crystal & symmetry & case & measured & theory & remark & ΔH$_f$ [eV/atom] \\
\hline
hafnium zirconium titanium nitride (HfZrTiN$_3$) & P3m1 & - & - & RPBE & - & -1.5 \\
GaBP$_2$ & P$\bar{6}$m2 & - & - & rev-vdW-DF2 & - & 0.5 \\
AgScSTe & Pmm2 & - & - & DFT (r2SCAN) & - & -1.1 \\
magnesium iron carbide (MgFe$_3$C$_2$) & P6/mmm & - & - & DFT (PBE) & - & 0.1 \\
hafnium platinum selenide (HfPtSe$_4$) & P2/m & - & - & rVV10 & - & -0.7 \\
K2NaCl3 & P-3m1 & P3m1 order with 17% unlike pairs & - & DFT (PBE) & - & -1.9 \\
hafnium zirconium tantalum silicide (HfZr$_2$Ta$_5$Si$_4$) & Cmm2 & - & - & DFT (LDA) & doubtful: it includes the strain energy of another functional's geometry & -0.6 \\
bismuth yttrium lutetium oxide (Bi$_2$YLuO$_6$) & P3m1 & - & - & SevenNet-l3i5 (machine-learned potential) & - & -2.3 \\
Ca3P2As4I4 & P3m1 & - & - & DFT (PBEsol) & doubtful: it includes the strain energy of another functional's geometry & -0.3 \\
Pd$_4$InGa intermetallic & P$\bar{6}$m2 & - & - & DFT (PBE) & doubtful: it includes the strain energy of another functional's geometry & -0.4 \\
mercury zinc oxide (HgZn$_3$O$_4$) & P3m1 & - & - & DFT (PBE) & - & -1.1 \\
Zn$_4$CdSe$_3$Te$_2$ & R3m & - & - & DFT (PBE) & doubtful: it includes the strain energy of another functional's geometry & -0.5 \\
SnGeTe$_2$ & P2$_1$/m & - & - & rev-vdW-DF2 & - & -0.2 \\
Ti3Ni3GeSi2 & P-62m & - & - & DFT (PBEsol) & - & -0.8 \\
PdCu3InBi & P-6m2 & - & - & DFT (r2SCAN) & - & 0.1 \\
ZrO2 & P42/nmc & - & ZrO2 (phase not stated): formation enthalpy -1090 kJ/mol (298 K) & revPBE & - & -3.2 \\
Li$_4$H$_3$O$_3$Br & P2$_1$/m & - & - & DFT (PBE) & - & -1.6 \\
In5Al2SbAs6 & Imm2 & - & - & DFT (PBE) & - & -0.3 \\
lead magnesium molybdenum oxide (Pb$_2$MgMoO$_6$) & I4/m & - & - & DFT (PBE) & - & -1.8 \\
Zn$_3$CdS$_2$Te$_2$ & Amm2 & Ima2 order & - & PBE+D3(BJ) & - & -0.6 \\
TiMoVN3 & Imm2 & - & - & DFT (r2SCAN) & - & -1.1 \\
Ga2Si2O7 & C2/c & - & - & DFT (PBEsol) & - & -2.4 \\
TiSiC$_2$ & P6$_3$mc & - & - & DFT (PBEsol) & - & -0.1 \\
CrTiCN & Pm & - & - & DFT (PBEsol) & - & -0.9 \\
lead zirconium ruthenium oxide (Pb$_2$ZrRuO$_6$) & C2/m & - & - & DFT (PBEsol) & doubtful: it includes the strain energy of another functional's geometry & -1.8 \\
B$_3$NPAs & P3m1 & - & - & PET-OMat-S (machine-learned potential) & - & 0.0 \\
zirconium titanium iodide (ZrTiI$_8$) & C2 & - & - & MACE-MPA-0+D3(BJ) (machine-learned potential) & - & -1.2 \\
scandium silver zirconium oxide (ScAgZr$_2$O$_6$) & I$\bar{4}$2m & - & - & SevenNet-l3i5 (machine-learned potential) & - & -2.7 \\
Hf2TiCN2 & I4/mmm & - & - & MACE-MPA-0 (machine-learned potential) & - & -1.6 \\
yttrium indium aluminum nitride (YInAl$_2$N$_4$) & P2/m & - & - & SevenNet-l3i5 (machine-learned potential) & - & -0.8 \\
B$_4$N$_3$Sb & Imm2 & - & - & DFT (LDA) & doubtful: it includes the strain energy of another functional's geometry & -0.1 \\
PbCsBr$_2$I & Amm2 & - & - & DFT (PBE) & doubtful: it includes the strain energy of another functional's geometry & -1.3 \\